Simulation summary

Calculations on O substituting for F (O(F)) (next to 2 Cd) in Rb2MgCdF6 (space group P4/mmm, #123) (1 out of 18) with HSE06 yield a substitutional energy of 3.87 eV.